Calculated properties

According to rev-vdW-DF2, Re_3 cluster on the clean α-Al2O3(0001) surface (no reaction with the surface) (remark: the same calculation in r2SCAN+rVV10 missed its lab check) has an energy of the heaped or upright form less the flat-lying form of 0.06 eV.

According to HSE06 hybrid DFT, a V_O in a TaN(001)-electrode stack of amorphous Al2O3 (site in the amorphous Al2O3 film with 3 Al bonds, 8.8 Å from the electrode's outermost plane at interface 2, 8.0×10¹³ cm⁻²) (remark: one site in one model; includes another atom's leaving its site; unstable Bader basins) has a defect-to-electrode electron transfer (Bader charge analysis) of -0.05.

At the PBE0-D3(BJ)//ωB97X-D3(BJ) level, the gas-phase dissociative ionization e⁻ + BaCl2 → BaCl + Cl⁺ + 2 e⁻ (remark: not checked against measurements) shows a minimum energy thermochemically required for the reaction at 0 K of 17.89 eV.

At the r2SCAN on HSE06 geometries level, a Cl_O center in monoclinic ZrO2 (charge 0, spin 1/2, on the O site with 3 Zr at a mean 2.09 Å, about C1 symmetry, nucleus: Zr with 7 O at 2.06 to 2.30 Å, 3.3 Å from the atom with the most spin) (remark: hardly checked against measurements for such a metal; the orbital term is left out, and may be large; the isotropic part lacks core polarization; in a test radical the isotropic part was over 25% off the all-electron value) shows a Zr-91 spin-dipolar hyperfine constant A_dip (A∥ = A_iso + 2A_dip) of -0.72 MHz.

According to PBEsol ΔSCF on r2SCAN geometries, an O atom (bonded to 1 Ti at 1.90 Å and 2 Hf at 1.98 to 2.38 Å; 3.0 Å from the defect's centre; 2.3 Å into the amorphous HfO2 from the electrode's outer plane) at interstitial Cl (2.3 Å into the amorphous HfO2 from the electrode's outer plane) in a stack of TiN(001)/a-HfO2/TiN(001) (+5.2 O/nm²) (remark: atoms' shifts narrowly missed their lab check; one small model of the interface; the stack has a lower, rebuilt form; includes a wider rearrangement of the stack; the oxide's binding energies are probably too high) has an O 1s BE (vs. EF, calibrated to one measured line) of 529.83 eV.

According to r2SCAN+rVV10, the reaction [C2H3O2]* + Hf(NEtMe)4 → NEtMe* + [C2H3O2]Hf(NEtMe)3* (Hf(NEtMe)4 = tetrakis(ethylmethylamido)hafnium) at a full inhibitor layer of acetic acid (bound by AcOH → C2H3O2* + ½ H2; 7.6 per nm²) on clean Ru(0001) surface (1.57 nm² periodic slab model) (remark: not checked against measurements; a surface atom is drawn up, over an unknown barrier; from a constrained structure, not a true saddle) has an ETS relative to the separated reactants of 5.78 eV and a barrier height measured from the adsorbed state of 6.50 eV.

At the r2SCAN meta-GGA level, Mn_Pt at the (111) intrinsic stacking fault in cubic Pt (Fm-3m) shows a QTAIM charge of Mn in the site adjacent to the fault plane of 1.13 e, a nearest-neighbour distance of Mn at the site closest to the fault plane of 2.762 Å, a net atomic charge of Mn from Bader analysis, far from the fault of 1.13 e, a shortest interatomic distance to Mn at a site far from the fault of 2.753 Å and a V_rel (far from the fault) of -1.1 Å³.

At the r2SCAN+rVV10 level, monoclinic ZrO2, space group P21/c, with Gd on 6.25% and Ta on 6.25% of cation sites (zero stress, one Zr28Gd2Ta2O64 special quasirandom structure (SQS)) (remark: not checked against measurements) shows a relative energy (polar Pca2_1 phase = 0) of -25.8 meV per formula unit.

At the r2SCAN meta-GGA level, an O atom (bonded to 4 In; 3.99 Å from the defect) at interstitial H (charge +1; as a hydroxyl; nearest metals Ga at 2.4 Å, In at 2.6 Å, In at 2.6 Å, Zn at 2.7 Å and In at 2.8 Å) in In-Ga-Zn oxide (amorphous, 3:1:2 metal atomic ratio) (remark: such values missed their lab check; a learned potential made the glass) shows a ¹⁷O quadrupolar coupling constant C_Q of 3.34 MHz and an electric field gradient asymmetry parameter of 0.16.

At the r2SCAN+rVV10 level, a Ta atom (bonded to 5 Br) of gaseous tantalum pentabromide (TaBr5) (isolated molecule) shows a d_min(Ta–Br) of 2.42 Å and a distance from Ta to its farthest bonded Br neighbor of 2.48 Å.

According to HISS, an As dangling bond (backed by one As, one Ga and one In) with added H near the interface of Al2O3 on As-terminated In0.5Ga0.5As(001) (distance from interface 1 0.9 Å, within In0.5Ga0.5As, upper (001) face ending in As and adjoining Al2O3) (remark: one site in one model; a lower structure may be missing; not checked against measurements) has a hydrogen binding energy referenced to the isolated atom (Fermi energy at the center of the In0.5Ga0.5As bandgap, positive if favorable) of 2.83 eV.

At the PBEsol ΔSCF on r2SCAN geometries level, an O_i-Sn_In pair in bixbyite In2O3 (charge +1, on the In site with 6 O at 2.13 to 2.23 Å, atom: In with 7 O at 2.15 to 2.23 Å, 2.2 Å from the defect) (remark: such values missed their lab check, which had only other elements) shows an indium 3d core-electron binding energy minus its value at the same site in the defect-free lattice of 0.30 eV and an In 3d core-level binding energy shift relative to the average over In sites in the perfect crystal of 0.31 eV.

At the ωB97M-V//ωB97X-D3(BJ) level, the gas-phase dissociation ZrMeF⁻ → ZrF + CH3⁻ (remark: not checked against measurements; a ground state's spin is unsure) shows a reaction energy for dissociation at 0 K of 3.73 eV.

According to HISS, V_O near the a-Al2O3/a-SiO2 interface (0.6 Å from interface 1 in a-Al2O3, coordinated by 1 Al and 1 Si) (remark: one site in one model; a metastable level in HSE06; the same calculation in HSE06 missed its lab check) has an ε(+1/0) − E_VBM, a-Al2O3 of 2.73 eV.

According to DD-PBE0, a substitutional fluorine impurity (F_O) in an amorphous oxide of In and Ga in the atomic ratio 3:1 (at the oxygen site whose three bonds to indium measured 2.14, 2.19 and 2.28 Å before defect formation) (remark: a learned potential made the glass; not checked against measurements; one site in one model) has a ΔE for filling V_O with ½F2 (q = 0 → +1, EF = E_CBM, negative if favorable) of -4.59 eV and a ΔE for filling V_O with ½F2 (q = +2 → +1, EF = E_CBM, negative if favorable) of -4.91 eV.

According to optB88-vdW//rev-vdW-DF2, O-precovered Mo(110) (10.7 O per nm²) with adsorbed NH3 (periodic surface cell of 1.12 square nanometres) (remark: the same calculation in rev-vdW-DF2 missed its lab check on clean surfaces; the layer has a lower arrangement that the search missed) has a binding energy to the surface (negative if bound) of -1.39 eV and an adsorption energy relative to that on the clean surface (positive = destabilized) of -0.27 eV.

According to r2SCAN meta-GGA, a Zn_Al center in YAG (Y3Al5O12) (at the 24d position, 4 × O at ⟨d⟩ = 1.77 Å) has a number of unpaired spins in charge state +2 of 1, a number of unpaired spins in charge state 0 of 1 and a number of unpaired spins in charge state -1 of 0.0.

At the r2SCAN meta-GGA level, an O atom (bonded to 2 Ga and 1 Zn at 1.86 to 2.07 Å) in In-Ga-Zn oxide (amorphous, 4:2:3 metal atomic ratio) (melt-quench model no. 2, without defects) (remark: such values missed their lab check; a learned potential made the glass; the sign means little, as η is near 1) shows a ¹⁷O quadrupolar coupling constant C_Q of 4.67 MHz and an electric field gradient asymmetry parameter of 0.92.

According to r2SCAN meta-GGA, an In atom (neighbours O at 2.06, 2.09, 2.12, 2.19 and 2.32 Å; nearest metal In at 3.06 Å; 2.27 Å from the defect) at an O vacancy (charge +2; the missing O was bonded to 3 In; nearest metals In at 2.3 Å, In at 2.6 Å, In at 2.6 Å, Zn at 2.9 Å and In at 2.9 Å) in amorphous In-Ga-Zn oxide (In:Ga:Zn = 5:1:3) (remark: such values missed their lab check, which had only other elements; a learned potential made the glass) has an indium-115 quadrupolar coupling C_Q of -216 MHz and an electric field gradient asymmetry parameter of 0.43.

According to transition-state theory on HSE06-D3(BJ)//r2SCAN+rVV10, HfCl4 adsorbed on a full inhibitor layer of butanoic acid (bound by nPrCOOH + NH2* → C4H7O2* + NH3; 4.3 per nm²) on amorphous Si3N4 with 4.3 NH2 and 4.3 NH per 100 Å² of surface (1.16 nm² periodic slab, gas held at 10 Pa) (remark: not checked against measurements; one patch of a glass that a learned potential made; the slab has a lower form; with estimated vibrations) has a log10 θeq of the intact molecule at 250 °C, neglecting reactions of -1.9.

At the rev-vdW-DF2 level, the reaction CH3CH2I* → CH3CHI* + H* on Rh(111) (remark: not checked against measurements) shows a ΔrE for separately adsorbed species of 1.53 eV.

At the scalar-relativistic r2SCAN level, an isolated pair of neutral Ti and Zr atoms (lowest electronic state found, spin-unrestricted) shows a total spin squared ⟨S²⟩ at an interatomic distance of 0.25 Å of 2.01, a total spin squared ⟨S²⟩ at an interatomic distance of 0.3 Å of 2.01, a total spin squared ⟨S²⟩ at an interatomic distance of 0.35 Å of 6.01, a total spin squared ⟨S²⟩ at an interatomic distance of 0.4 Å of 6.01, a total spin squared ⟨S²⟩ at an interatomic distance of 0.45 Å of 2.01 and a total spin squared ⟨S²⟩ at an interatomic distance of 0.5 Å of 0.00.

According to TASK, interstitial H near the interface of SiO2 on Si0.75Ge0.25(110) strained to Si (in Si0.75Ge0.25, 0.6 Å from interface 2, bonds to 2 Si in charge state +1, to 1 Si in charge state -1) (remark: one site in one model; the same calculation in HSE06 missed its lab check) has a +1/-1 trap level above the Si0.75Ge0.25 valence band edge of 0.20 eV.

At the scalar-relativistic Hartree-Fock level, an isolated pair of neutral Fe and Se atoms (lowest electronic state found, classical scattering by the repulsive part of the potential, by centre-of-mass energy) (remark: not checked against measurements) shows a cross section for momentum transfer at an energy of 100 eV of 3.81 Å², a cross section for momentum transfer at an energy of 300 eV of 2.35 Å², a cross section for momentum transfer at an energy of 1000 eV of 1.25 Å² and a cross section for momentum transfer at an energy of 3000 eV of 0.621 Å².